## 4H-SiC(11-20) + 11.2 HCl/nm² (adsorbed on the bare surface), 1.07 nm² surface cell
r2SCAN+rVV10 results
remark: a rebuilt layer, which a real surface needn't reach; from a provisional projection
mean ICOHP of the intact back bonds to Si before the modification (lifted surface C bonded to 2 H of the added atoms): -9.20 eV
mean ICOHP of the intact back bonds to Si after the modification (lifted surface C bonded to 2 H of the added atoms): -7.13 eV

## rhombohedral bismuth telluride, point defect K<sub>Bi</sub>
r2SCAN+rVV10 results
distance from the K atom to its nearest neighbour, Te (charge 0): 3.30 Å
displacement of the K atom from the lattice site (charge 0): 0.31 Å
distance from the K atom to its nearest neighbour, Te (charge -2): 3.28 Å
displacement of the K atom from the lattice site (charge -2): 0.04 Å

## the first transition state in the aqueous cleavage of the Si-O bond of SiF-O at a bridgehead of the cage Si(OSiH2O)3SiH (a cluster model of SiO2) by F⁻, 3 further explicit waters, etchant at 1 mol/L, associative path; at this point: Si-F forms
ωB97M-V/SMD//B3LYP-D4 results
Si-O Wiberg bond order (bond to the leaving group): 0.67
intrinsic atomic orbital charge on the central Si: 1.96 e
intrinsic atomic orbital charge on the leaving O: -1.02 e
Si-F Wiberg bond order (forming bond): 0.16

## H at an interstitial site in amorphous In-Ti oxide (In:Ti = 5:1 at. ratio), charge +1, hydroxyl O bonded to In at 2.11, 2.17 and 2.28 Å, next O at 1.54 Å from H
DFT-r2SCAN results
remark: a learned potential made the glass; this method's wavenumbers just missed their lab check
harmonic O-H stretch wavenumber: 2844 cm-1
O-H bond length: 1.008 Å
Bader charge of H: 0.63 e